{"compound": "(10-10) In3RhIr2Mg3 surface", "space_group": "P-62m", "system": "13.2 Å thick", "method": "PBEsol", "γ_surf [J m⁻²]": 1.41}
{"compound": "Sr4Pd4Au4As4Bi3Sb", "space_group": "I4mm", "method": "rVV10", "remark": "doubtful: it includes the strain energy of another functional's geometry", "ΔE_mix vs. P4/nmm SrPdAuAsSb and P4/nmm SrPdAuAsBi [meV/atom]": -2.029}